Calculated properties

Within r²SCAN+U, CoAgF6 (P-1) (temperature: 550) (remark: without scattering by spins) is found to have a largest eigenvalue of κ_lat (r2SCAN+U, phonon BTE, T = 550 K) of 3.02 W/m·K, a directionally averaged isotopically pure lattice thermal conductivity κ_lat at 550 K from the Boltzmann transport equation with r²SCAN+U of 2.09 W/m·K, a κ_ph,a (550 K, r2SCAN+U BTE) of 2.30 W/m·K, a κ_lat,b (550 K, BTE, r²SCAN+U) of 1.61 W/m·K and a lattice thermal conductivity along the c axis at 550 K (BTE, r2SCAN+U) of 3.00 W/m·K.